Calculated properties

Q: What does r2SCAN + a Boltzmann size-effect model give for orthorhombic V₃PN (space group Cmcm, #63) ((011) single crystal, transport along [100], fully diffuse surface scattering (p = 0)) (remark: not checked against measurements; its bulk resistivity comes from a calculation that missed its lab check; the mean free path is too short for Boltzmann transport to be reliable)?
A: The thin-film resistivity at 295 K and 5 nm thickness is 67.0 μΩ-cm, the thin-film resistivity at 295 K and 10 nm thickness is 62.1 μΩ-cm and the thin-film resistivity at 295 K and 20 nm thickness is 59.7 μΩ-cm.

Task: estimate the r2SCAN + a Boltzmann size-effect model result for half-Heusler MgPtSb ((111) single crystal, in-plane transport perpendicular to [101̄], fully diffuse surface scattering (p = 0)) (remark: not checked against measurements; its bulk resistivity comes from a calculation that missed its lab check).
Answer: thin-film resistivity at 295 K and 5 nm thickness 24.2 μΩ-cm, thin-film resistivity at 295 K and 10 nm thickness 17.7 μΩ-cm and thin-film resistivity at 295 K and 20 nm thickness 14.4 μΩ-cm

Q: What does r2SCAN + a Boltzmann size-effect model give for orthorhombic RuSb (space group Pnma, #62) ((110) single crystal, transport along [001], fully diffuse surface scattering (p = 0)) (remark: not checked against measurements; its bulk resistivity comes from a calculation that missed its lab check)?
A: The thin-film resistivity at 295 K and 5 nm thickness is 86.9 μΩ-cm, the thin-film resistivity at 295 K and 10 nm thickness is 79.0 μΩ-cm and the thin-film resistivity at 295 K and 20 nm thickness is 75.2 μΩ-cm.

Task: estimate the r2SCAN + a Boltzmann size-effect model result for cubic Cu₂ScAl (space group Fm3̄m, #225) ((001) single crystal, transport along [110], fully diffuse surface scattering (p = 0)) (remark: not checked against measurements; its bulk resistivity comes from a calculation that missed its lab check).
Answer: thin-film resistivity at 295 K and 5 nm thickness 20.9 μΩ-cm, thin-film resistivity at 295 K and 10 nm thickness 17.2 μΩ-cm and thin-film resistivity at 295 K and 20 nm thickness 15.2 μΩ-cm